Simulation summary

Task: estimate the r2SCAN+U result for CuRhO2 (copper rhodium oxide) [P63/mmc] (temperature: 500).
Answer: lattice thermal conductivity along the c axis at 500 K (BTE, r2SCAN+U) 40.04 W/mK